Simulation summary

RPBE predicts that interstitial H at the Σ5 (210)[001] symmetric tilt grain boundary in rock-salt TiN (one solute atom per 0.80 nm²) (remark: not checked against measurements) has a Rice-Wang ΔW_sep per solute, most favorable free-surface site on either side of the fracture (< 0 embrittling) of -0.45 eV. r²SCAN gives the Mg_Si substitutional defect at the (114) symmetric [1-10]-tilt grain boundary in C11b WSi2 (areal solute density 1/0.82 nm⁻²) (remark: not checked against measurements) a Rice-Wang ΔW_sep per solute, most favorable free-surface site on either side of the fracture (< 0 embrittling) of -0.93 eV, a change in ideal work of separation per area, solute in its most stable free-surface site on either side of -0.18 J/m2 and a surface segregation energy from a substitutional site in bulk WSi2, solute at its most stable site on either fracture surface (negative if bound) of -1.24 eV. r²SCAN gives Nb-segregated Ru(0001)/TaN(0001) coincidence interface, with TaN in the WC prototype and Ta-terminated (solute coverage 1 atom per 1.01 nm², 16:13 coincidence cell, 13.9° rotation, TaN strained 2.2% and 2.2%) (remark: this method missed its lab check; an idealized interface, with no sites tried inside the TaN; the host has moments that may be an artifact; the conductor would break within itself first) a Rice-Wang embrittlement energy per solute atom, signed negative for embrittlers and positive for cohesion enhancers, solute ending up on the TaN fracture surface of 1.14 eV and a segregation-induced change in W_sep per unit area (solute staying on the TaN fracture surface) of 0.18 J/m2. r²SCAN gives Bi at the Σ5 (210)[001] symmetric tilt grain boundary in bcc Mo (one solute atom per 0.89 nm²) (remark: only its sign was checked against measurements) a Rice-Wang ΔW_sep per solute, most favorable free-surface site on either side of the fracture (< 0 embrittling) of -3.45 eV and a change in ideal work of separation per area, solute in its most stable free-surface site on either side of -0.62 J/m2. RPBE predicts that Mg replacing Si at the coincidence-lattice interface between Si-terminated CoSi2(111) and N-terminated TaN(0001) in the WC structure (solute coverage 1 atom per 0.86 nm², 7:12 coincidence cell, 10.9° rotation, TaN strained -2.2% and -2.2%) (remark: the same calculation in r2SCAN missed its lab check; an idealized interface, with no sites tried inside the TaN; a lower structure may exist; the clean interface may be only metastable; the conductor would break within itself first; the fracture surfaces are metastable) has a Rice-Wang embrittlement energy per solute atom, signed negative for embrittlers and positive for cohesion enhancers, solute ending up on the CoSi2 fracture surface of 0.36 eV. GGA-PBEsol gives Al substituting for Si at the coincidence interface of C54 TiSi2(001) with bcc Ta(110) (one solute atom per 1.18 nm², matched at 6:15 surface cells, rotated by 10.7°, Ta strained by 1.6% and 0.2%, with a the shortest axis and c the longest) (remark: the same calculation in r2SCAN missed its lab check; an idealized interface, with no sites tried inside the Ta; the conductor would break within itself first) a Rice-Wang embrittlement energy per solute atom, signed negative for embrittlers and positive for cohesion enhancers, solute ending up on the TiSi2 fracture surface of -0.04 eV. r²SCAN gives Ag at a Σ = 7 (0001) twist boundary in hcp Ru (areal solute density 1/1.33 nm⁻²) (remark: only its sign was checked against measurements) a change in ideal work of separation per segregant atom, Rice-Wang thermodynamic model, segregant remaining at its as-fractured site (negative if embrittling) of -1.02 eV and a ΔW_sep per unit area, no solute redistribution after cleavage of -0.12 J/m2. r²SCAN gives Ta at the Σ11 (332)[1-10] symmetric tilt grain boundary in fcc Cu (one solute atom per 1.20 nm²) (remark: only its sign was checked against measurements) a change in ideal work of separation per segregant atom, Rice-Wang thermodynamic model, segregant remaining at its as-fractured site (negative if embrittling) of 0.75 eV and a ΔW_sep per unit area, no solute redistribution after cleavage of 0.10 J/m2. GGA-PBEsol gives Mo on the Ru site at the coincidence interface between RuAl(110) and Si-terminated 3C-SiC(111) (solute coverage 1 atom per 1.64 nm², 13:20 coincidence cell, 16.1° rotation, SiC strained 0.8% and -1.3%) (remark: the same calculation in r2SCAN missed its lab check; an idealized interface, with no sites tried inside the SiC; includes a transfer of charge that parted faces wouldn't have) a Rice-Wang embrittlement energy per solute atom, signed negative for embrittlers and positive for cohesion enhancers, solute ending up on the SiC fracture surface of 1.35 eV. RPBE+D4 gives P at the coherent Cu(111)/bilayer h-BN interface (solute coverage 1 atom per 0.66 nm², 1:1 coincidence cell, 0° rotation, BN strained 0.7% and 0.7%) (remark: the same calculation in r2SCAN missed its lab check; an idealized interface, with no sites tried inside the BN) a change in Griffith work of interfacial separation per solute atom (Rice-Wang, negative if embrittling), solute on the copper fracture surface of -0.02 eV. rev-vdW-DF2 gives Sb on the Si sublattice at the coincidence interface of Si-terminated CoSi2(111) against a graphene bilayer (one solute atom in 1.10 nm², cells matched 3:7 at the surfaces, in-plane twist 10.9°, graphene strains 0.1% and 0.1%) (remark: the same calculation in r2SCAN missed its lab check; an idealized interface, with no sites tried inside the graphene) a Rice-Wang embrittlement energy per solute atom, signed negative for embrittlers and positive for cohesion enhancers, solute ending up on the CoSi2 fracture surface of -0.16 eV. RPBE predicts that magnesium at the [1-10] tilt Σ11 (332) symmetric coincidence-site-lattice grain boundary in FCC Al (areal solute density 1/1.12 nm⁻²) (remark: only its sign in r2SCAN was checked against measurements) has a change in ideal work of separation per segregant atom, Rice-Wang thermodynamic model, segregant remaining at its as-fractured site (negative if embrittling) of -0.02 eV. RPBE predicts that Cu substituting for Al at the RuAl(110)/N-terminated TiN(111) coincidence interface (solute coverage 1 atom per 1.64 nm², 13:21 coincidence cell, 11.3° rotation, TiN strained 1.7% and -1.2%) (remark: the same calculation in r2SCAN missed its lab check; an idealized interface, with no sites tried inside the TiN) has a Rice-Wang embrittlement energy per solute atom, signed negative for embrittlers and positive for cohesion enhancers, solute ending up on the TiN fracture surface of 1.01 eV. r²SCAN gives substitutional W on Al sites at the RuAl(110)/O-terminated α-quartz SiO2(0001) coincidence interface (solute coverage 1 atom per 1.26 nm², 10:6 coincidence cell, 0° rotation, SiO2 strained 1.1% and -1%) (remark: this method missed its lab check; an idealized interface, with no sites tried inside the SiO2; the partner has distorted; may not be fully relaxed; the host has moments that may be an artifact; the interface was relaxed in a higher electronic state; the conductor would break within itself first; the fracture surfaces are metastable; the bare oxygen-rich face may have a lower form) a Rice-Wang embrittlement energy per solute atom, signed negative for embrittlers and positive for cohesion enhancers, solute ending up on the RuAl fracture surface of 0.00 eV and a segregation-induced change in W_sep per unit area (solute staying on the RuAl fracture surface) of 0.00 J/m2. RPBE predicts that interfacial Hf in the Mo(110)/SiO2(0001) coincidence interface (crystalline SiO2, α-quartz structure, O-terminated) (solute coverage 1 atom per 1.19 nm², 17:6 coincidence cell, 4.7° rotation, SiO2 strained -0.9% and -4.3%) (remark: the same calculation in r2SCAN missed its lab check; an idealized interface, with no sites tried inside the SiO2; the partner has distorted; the conductor would break within itself first; the fracture surfaces are metastable; the bare oxygen-rich face may have a lower form) has a change in Griffith work of interfacial separation per solute atom (Rice-Wang, negative if embrittling), solute on the molybdenum fracture surface of 0.73 eV. r²SCAN predicts that germanium at the coincidence-lattice interface between Ru(0001) and the Si-terminated (111) face of cubic 3C-SiC (solute coverage 1 atom per 0.76 nm², 4:3 coincidence cell, 30° rotation, SiC strained 1.4% and 1.4%) (remark: this method missed its lab check; an idealized interface, with no sites tried inside the SiC) has a change in Griffith work of interfacial separation per solute atom (Rice-Wang, negative if embrittling), solute on the ruthenium fracture surface of -1.00 eV and a work of separation with solute minus that without, per area (solute on the Ru side of the fracture) of -0.21 J/m2. GGA-PBEsol predicts that Ag substituting for Si at the (112)[1-10] symmetric tilt grain boundary in C11b MoSi2 (one solute atom per 0.82 nm²) (remark: not checked against measurements) has a Rice-Wang ΔW_sep per solute, most favorable free-surface site on either side of the fracture (< 0 embrittling) of -1.15 eV. r²SCAN predicts that W replacing Ni at the Σ5 (310) symmetric tilt boundary about [001] in fluorite-structured NiSi2 (areal solute density 1/0.92 nm⁻²) (remark: not checked against measurements; may depend strongly on the coverage; the fracture surfaces are metastable; the cut leaves faces that lie above the crystal's plain ones) has a change in ideal work of separation per segregant atom, Rice-Wang thermodynamic model, segregant remaining at its as-fractured site (negative if embrittling) of 0.62 eV, a ΔW_sep per unit area, no solute redistribution after cleavage of 0.11 J/m2 and an E_seg^FS (substitutional in bulk NiSi2 → as-cleaved surface site, negative = bound) of -0.20 eV. RPBE gives In substituting for Al at the (211) twin boundary in θ-CuAl2 (areal solute density 1/0.74 nm⁻²) (remark: not checked against measurements) a Rice-Wang ΔW_sep per solute, most favorable free-surface site on either side of the fracture (< 0 embrittling) of -0.65 eV. GGA-PBEsol gives Sb substituting for Si at the coincidence interface of tetragonal WSi2(110) with N-terminated TiN(111) (one solute atom per 0.71 nm², matched at 4:9 surface cells, rotated by 0.2°, TiN strained by 1.2% and 0.4%) (remark: the same calculation in r2SCAN missed its lab check; an idealized interface, with no sites tried inside the TiN; the fracture surfaces are metastable) a Rice-Wang embrittlement energy per solute atom, signed negative for embrittlers and positive for cohesion enhancers, solute ending up on the WSi2 fracture surface of -1.62 eV. RPBE predicts that gold at the coincidence-lattice interface of molybdenum (110) with the nitrogen-terminated (111) face of TiN (solute coverage 1 atom per 0.98 nm², 14:13 coincidence cell, 0.8° rotation, TiN strained 0.2% and -2.7%) (remark: the same calculation in r2SCAN missed its lab check; an idealized interface, with no sites tried inside the TiN; the fracture surfaces are metastable) has a change in Griffith work of interfacial separation per solute atom (Rice-Wang, negative if embrittling), solute on the molybdenum fracture surface of -1.64 eV. GGA-PBEsol gives ruthenium at the Σ3 (111)[1-10] symmetric tilt grain boundary in fcc iridium (areal solute density 1/0.77 nm⁻²) (remark: only its sign in r2SCAN was checked against measurements) a change in ideal work of separation per segregant atom, Rice-Wang thermodynamic model, segregant remaining at its as-fractured site (negative if embrittling) of 0.33 eV. rev-vdW-DF2 gives C dopant at the coincidence-site-lattice interface between Mo(110) and two stacked graphene sheets (one solute atom in 1.12 nm², cells matched 16:22 at the surfaces, in-plane twist 6.2°, graphene strains -0.1% and -2.6%) (remark: the same calculation in r2SCAN missed its lab check; an idealized interface, with no sites tried inside the graphene) a change in ideal cleavage energy per impurity atom with the impurity staying on graphene (Rice–Wang, negative if weakening) of 6.37 eV. r²SCAN predicts that Cr at the coincidence interface between Ru(0001) and β-Si3N4(0001) (solute coverage 1 atom per 1.58 nm², 25:3 coincidence cell, 30° rotation, Si3N4 strained 2.6% and 2.6%) (remark: this method missed its lab check; an idealized interface, with no sites tried inside the Si3N4; the fracture surfaces are metastable; includes a transfer of charge that parted faces wouldn't have) has a Rice-Wang embrittlement energy per solute atom, signed negative for embrittlers and positive for cohesion enhancers, solute ending up on the Si3N4 fracture surface of 0.22 eV and a segregation-induced change in W_sep per unit area (solute staying on the Si3N4 fracture surface) of 0.02 J/m2.